DFT results

crystal & functional & remark & result \\
\hline
amorphous Si0.53Sr0.21Y0.19Ca0.07O1.243N0.255 & r2SCAN with HSE06's shift & a learned potential made the glass & calculated Tauc gap energy ET 5.21 eV; refractive index at a wavelength of 633 nm 1.758 \\
amorphous Ge24Te40Se36 & r2SCAN with HSE06's shift & a learned potential made the glass; this method failed a lab check: Tauc gap, between like materials & calculated Tauc gap energy ET 0.960 eV \\
amorphous 28TiO2–25SiO2–25ZrO2–22GeO2 (mol%) & r2SCAN with HSE06's shift & a learned potential made the glass & calculated Tauc gap energy ET 4.47 eV; refractive index at a wavelength of 633 nm 1.910 \\
amorphous Ge17Sb11Te72 & r2SCAN with HSE06's shift & a learned potential made the glass; this method failed a lab check: Tauc gap, between like materials & calculated Tauc gap energy ET 0.759 eV \\
amorphous Si18Se82 & r2SCAN with HSE06's shift & a learned potential made the glass; this method failed a lab check: Tauc gap, between like materials & calculated Tauc gap energy ET 1.68 eV \\
amorphous Ge25Ga22Te53 & r2SCAN with HSE06's shift & a learned potential made the glass; this method failed a lab check: Tauc gap, between like materials & calculated Tauc gap energy ET 0.774 eV \\
amorphous 65SiO2–35BaO (mol%) & r2SCAN with HSE06's shift & a learned potential made the glass & calculated Tauc gap energy ET 6.16 eV; refractive index at a wavelength of 633 nm 1.619 \\
amorphous 65.5SiO2–21.2B2O3–13.3TiO2 (mol%) & r2SCAN with HSE06's shift & a learned potential made the glass & calculated Tauc gap energy ET 4.82 eV; refractive index at a wavelength of 633 nm 1.563 \\
amorphous Al40Sn34In26 oxide & r2SCAN with HSE06's shift & a learned potential made the glass & calculated Tauc gap energy ET 2.96 eV; refractive index at a wavelength of 633 nm 1.931 \\
amorphous Hf53Ta47 oxide & r2SCAN with HSE06's shift & a learned potential made the glass & calculated Tauc gap energy ET 4.77 eV; refractive index at a wavelength of 633 nm 2.131 \\
amorphous 64Y2O3–36Ta2O5 (mol%) & r2SCAN with HSE06's shift & a learned potential made the glass & calculated Tauc gap energy ET 5.03 eV; refractive index at a wavelength of 633 nm 2.039 \\
amorphous Sb19Si12Se41Te28 & r2SCAN with HSE06's shift & a learned potential made the glass; this method failed a lab check: Tauc gap, between like materials & calculated Tauc gap energy ET 1.16 eV \\
amorphous 51.1ZrO2–37.8HfO2–11.1Sc2O3 (mol%) & r2SCAN with HSE06's shift & a learned potential made the glass & calculated Tauc gap energy ET 5.29 eV; refractive index at a wavelength of 633 nm 2.109 \\
amorphous 63.9Ta2O5–36.1HfO2 (mol%) & r2SCAN with HSE06's shift & a learned potential made the glass & calculated Tauc gap energy ET 4.79 eV; refractive index at a wavelength of 633 nm 2.094 \\
amorphous Sb23Ge15S62 & r2SCAN with HSE06's shift & a learned potential made the glass; this method failed a lab check: Tauc gap, between like materials & calculated Tauc gap energy ET 2.09 eV \\
amorphous 64.6HfO2–23.6ZrO2–9.2TiO2–2.6Al2O3 (mol%) & r2SCAN with HSE06's shift & a learned potential made the glass & calculated Tauc gap energy ET 4.56 eV; refractive index at a wavelength of 633 nm 2.127 \\
amorphous Ge37Se39Te24 & r2SCAN with HSE06's shift & a learned potential made the glass; this method failed a lab check: Tauc gap, between like materials & calculated Tauc gap energy ET 0.890 eV \\
amorphous Sb34Ge30Te36 & r2SCAN with HSE06's shift & a learned potential made the glass; this method failed a lab check: Tauc gap, between like materials & calculated Tauc gap energy ET 0.288 eV \\
amorphous 69.2GeO2–22.7ZrO2–4.9Ta2O5–3.2Bi2O3 (mol%) & r2SCAN with HSE06's shift & a learned potential made the glass & calculated Tauc gap energy ET 4.94 eV; refractive index at a wavelength of 633 nm 1.841 \\
amorphous 30.5Y2O3–47.3ZrO2–22.1Ta2O5 (mol%) & r2SCAN with HSE06's shift & a learned potential made the glass & calculated Tauc gap energy ET 5.00 eV; refractive index at a wavelength of 633 nm 2.098 \\
amorphous Hf89Ta11 oxide & r2SCAN with HSE06's shift & a learned potential made the glass & calculated Tauc gap energy ET 5.01 eV; refractive index at a wavelength of 633 nm 2.112 \\
amorphous As31Te69 & r2SCAN with HSE06's shift & a learned potential made the glass; this method failed a lab check: Tauc gap, between like materials & calculated Tauc gap energy ET 0.695 eV \\
amorphous Ge24Sn11Se38Te27 & r2SCAN with HSE06's shift & a learned potential made the glass; this method failed a lab check: Tauc gap, between like materials & calculated Tauc gap energy ET 0.677 eV \\
amorphous 64.3SiO2–9.9Al2O3–18.7ZrO2–7Na2O (mol%) & r2SCAN with HSE06's shift & a learned potential made the glass & calculated Tauc gap energy ET 5.96 eV; refractive index at a wavelength of 633 nm 1.620 \\